{"formula": "Pt4Ni3Cu9", "sg": "Amm2", "case": "neutral Pt vacancy (next to 10 Cu and 2 Ni), 32-atom cell, from the pure elements", "xc": "r²SCAN", "ΔEf [eV]": 2.05}
{"formula": "MgZn7S8", "sg": "P3m1", "case": "neutral Zn vacancy (site 1 of 3), 32-atom cell, from the pure elements", "xc": "PBEsol+D3", "ΔEf [eV]": 4.26}
{"formula": "InHgTlCl6", "sg": "P312", "case": "Li_{i}^{0}, 27-atom simulation cell, with respect to the elemental phases", "xc": "AM05", "remark": "doubtful: it includes the strain energy of another functional's geometry", "ΔEf [eV]": -1.30}
{"formula": "AlGaNP", "sg": "P3m1", "case": "P_{N}^{0}, 36-atom simulation cell, with respect to the elemental phases", "xc": "r²SCAN", "ΔEf [eV]": -0.01}
{"formula": "ordered Hf0.25Zr0.5Ti0.25N", "sg": "C2/m", "case": "V_{N}^{0} (next to 1 Hf, 2 Ti and 3 Zr), 32-atom simulation cell, with respect to the elemental phases", "xc": "r²SCAN", "ΔEf [eV]": 3.33}
{"formula": "Ta2O5", "sg": "Cmmm", "case": "Li_{i}^{0}, 28-atom simulation cell, with respect to the elemental phases", "xc": "r²SCAN", "ΔEf [eV]": -1.33}
{"formula": "Pt2Zr2Mg", "sg": "P4/mbm", "case": "Pt_{Zr}^{0}, 30-atom simulation cell, with respect to the elemental phases", "xc": "r²SCAN", "ΔEf [eV]": 1.34}
{"formula": "Ti5Ga2N3", "sg": "R-3m", "case": "neutral Ti vacancy (site 2 of 3), 40-atom cell, from the pure elements", "xc": "GGA-PBEsol", "ΔEf [eV]": 3.63}
{"formula": "Mg2BaS3", "sg": "Immm", "case": "V_{Ba}^{0}, 30-atom simulation cell, with respect to the elemental phases", "xc": "r²SCAN", "ΔEf [eV]": 7.66}
{"formula": "Zn2Ni2Ca3Sb4", "sg": "P-3m1", "case": "V_{Sb}^{0} (4-fold site), 33-atom simulation cell, with respect to the elemental phases", "xc": "LDA", "remark": "doubtful: it includes the strain energy of another functional's geometry", "ΔEf [eV]": 1.75}
{"formula": "Al4In2P5Sb", "sg": "P3m1", "case": "P_{In}^{0} (next to 4 P), 36-atom simulation cell, with respect to the elemental phases", "xc": "LDA", "remark": "doubtful: it includes the strain energy of another functional's geometry", "ΔEf [eV]": 2.14}
{"formula": "Ba8Sb5Te", "sg": "I-4", "case": "V_{Ba}^{0} (site 2 of 2), 28-atom simulation cell, with respect to the elemental phases", "xc": "r²SCAN", "ΔEf [eV]": 4.05}